- low-density a-InGaZnO4 model with ρ = 4.75 g·cm⁻³, O atom (of those within 4 Å) whose 1s level changes most at an O vacancy (charge +2): r2SCAN ΔSCF (remark: not checked against measurements; a learned potential made the glass; without the cell's charged background, about 0.2 eV higher per unit of positive charge; some sites aren't minima in HSE06; some sites include a lasting rearrangement of the glass) ΔEB(O 1s) averaged over the 4 sites with a first coordination shell of 1 In and 2 Ga, measured from the mean O value in the film without defects 0.87 eV, O 1s core-level shift (CLS) averaged over the 5 sites with 1 In, 1 Ga and 1 Zn as bonded neighbours, referenced to the mean O binding energy in the defect-free film 0.57 eV
- bare W(110), reaction [C5H4N]* + Hf(MeCp)2Me(OMe) → Me* + [C5H4N]Hf(MeCp)2(OMe)* (Hf(MeCp)2Me(OMe) = methoxo(methyl)bis(methylcyclopentadienyl)hafnium) at a full inhibitor layer of pyridine (bound by pyridine → C5H4N* + ½ H2; 4.7 per nm²), 1.48 nm² cell, gas at 10 Pa: transition-state theory on r2SCAN+rVV10 (remark: not checked against measurements; from a constrained structure, not a true saddle; the final products' energy is unknown; with estimated vibrations) log10 of the net rate per site in s⁻¹ at 150 °C, ignoring competing reactions -43.1, log10 of the net rate per site in s⁻¹ at 250 °C, ignoring competing reactions -35.8, log10 of the net rate per site in s⁻¹ at 350 °C, ignoring competing reactions -30.9
- MgO (space group Fm-3m), interstitial Fe, charge +1, 3 unpaired electrons, no free-carrier scattering, 1e20 defects/cm³: HSE06 (partly with r2SCAN force constants) + T-matrix and Boltzmann transport (remark: the same calculation in r2SCAN missed its lab check on dopants that give free carriers; the defect's scattering is probably a little low; leaves out scattering by the defect's spin or reorientation; rough, as an atom is too loosely held to be harmonic) mean phonon scattering rate at 2 THz due solely to defect-induced IFC changes 110 ns⁻¹, mean phonon scattering rate at 3 THz due solely to defect-induced IFC changes 220 ns⁻¹, mean phonon scattering rate at 4 THz due solely to defect-induced IFC changes 220 ns⁻¹, mean phonon scattering rate at 6 THz due solely to defect-induced IFC changes 240 ns⁻¹, mean phonon scattering rate at 8 THz due solely to defect-induced IFC changes 230 ns⁻¹, mean phonon scattering rate at 12 THz due solely to defect-induced IFC changes 300 ns⁻¹
- wurtzite cadmium sulphide (space group No. 186), nickel at an interstitial site: HSE06 (remark: a lower state may be missing; a further charge may be stable; this method missed its lab check) most positive stable charge 2 e, lowest stable defect charge state 0.00 e
- amorphous indium gallium zinc oxide with an atomic ratio of In:Ga:Zn = 2:1:1, O atom (bonded to 1 In and 3 Zn; 2.93 Å from the defect) at an O vacancy (charge 0; the missing O was bonded to 1 In, 1 Ga and 1 Zn; nearest metals Zn at 1.5 Å, Ga at 1.7 Å, In at 2.1 Å, Ga at 2.9 Å and Zn at 3.5 Å): LAK on r2SCAN geometries (remark: such values missed their lab check; a learned potential made the glass) ¹⁷O quadrupole coupling constant (C_Q) -2.01 MHz
- Ag at the coincidence interface of Cu(111) with N-terminated wurtzite AlN(000-1), one solute atom per 0.72 nm², matched at 13:9 surface cells, rotated by 13.9°, AlN strained by -2.2% and -2.2%: PBEsol (remark: not checked against measurements; an idealized interface, with no sites tried inside the AlN) ΔE_seg for the most stable segregation site, bulk Cu substitutional reference (negative = attractive) -0.38 eV
- tetragonal (P42/nmc) HfO2 with Pr on 6.25% of the cation sites and compensating vacancies on 1.56% of the O sites, stress-free, one quasi-random Hf30Pr2O63 cell: PBEsol (remark: the same calculation in r2SCAN+rVV10 missed its lab check; the tetragonal cell is distorted, and is tetragonal only on average; the cell is held, and may deform if free; linear only in small fields) average clamped static dielectric constant 39.0, smallest principal static relative permittivity, strain-clamped 21.6, intermediate principal value of the clamped static dielectric tensor 39.7, maximum principal value of the clamped static dielectric tensor (constant strain) 55.8
- Si0.5Ge0.5(100)-(2×1):F (one F per dimer atom), etch step (*Ge)(*GeF)(*Si)SiF + HF(g) → (*Ge)(*GeF)SiF2 + *SiH (HF breaking the Si-Si back bond), Si site with initial bond lengths Si–F 1.59 Å, Si–Si 2.35 Å, Si–Ge 2.39 and 2.47 Å, cleavage of the 2.35 Å bond, 1.22 nm² surface cell: RPBE//r2SCAN+rVV10 (remark: r2SCAN+rVV10 missed its lab check on barriers; one random arrangement of the alloy) activation energy Ea with respect to the adsorbed reactant state 1.61 eV, transition-state energy minus the sum of the isolated reactant energies 1.49 eV, reverse barrier height 1.89 eV
- α-AlF3(01-12) with one added AlF3 unit, ligand transfer F* + AlCl(CH3)2 → CH3* + AlFCl(CH3), which hands CH3 to the added Al atom (originally bonded to 5 F; already with 2 CH3 in place of as many F), 1.92 nm² cell: RPBE//r2SCAN+rVV10 (remark: not checked against measurements; other bonds change too) net reaction energy including product desorption, relative to the separated reactants 0.20 eV, energy of the adsorbed product state with respect to the separated reactants -0.41 eV, E_des of the gaseous product 0.61 eV
- gas-phase reaction RuO4 + SiH3OH → RuO3(OSiH3)(OH), second reactant: a molecular model of a lone silanol, in its smallest model; surface modeled: silica: ωB97M-V//ωB97X-D3(BJ) (remark: not checked against measurements; a species has a lower, rearranged form) enthalpy change of the reaction at 298 K 95.6 kJ mol⁻¹, reaction Gibbs energy ΔrG at 100 °C and 1 bar 155.5 kJ mol⁻¹, reaction Gibbs energy ΔrG at 200 °C and 1 bar 171.9 kJ mol⁻¹, reaction Gibbs energy ΔrG at 300 °C and 1 bar 188.2 kJ mol⁻¹, reaction Gibbs energy ΔrG at 400 °C and 1 bar 204.4 kJ mol⁻¹
- RhI adsorbed on Si-terminated MnP-type RhSi(011) (axes b < a < c): r2SCAN+rVV10//rev-vdW-DF2 (remark: the same calculation in rev-vdW-DF2 missed its lab check) formation energy referenced to solid Rh and gas-phase HI and H2 -1.41 eV
- alpha-aluminum oxide (space group No. 167), copper at an interstitial site, global-minimum configuration found for each charge state: HSE06 (remark: not checked against measurements) (2+/+) CTL above the VBM 2.82 eV, pressure coefficient of ε(+2/+1) − EV -8 meV/GPa, linear pressure coefficient of E_CBM − ε(+2/+1) 59 meV/GPa